[PBEsol + spin-orbit coupling] shandite-type Tl₂Pd₃S₂: electron-phonon interaction constant λ_el-ph = 0.35, relative contribution of the three lowest phonon branches to λ = 29 %, superconducting critical temperature T_c = 0.00 K, T_c (anisotropic) = 0.00 K, Sommerfeld constant γ including the electron-phonon factor (1 + λ) = 9.3 mJ/(K² mol of formula units), spin-summed Fermi-level DOS = 0.42 per eV per atom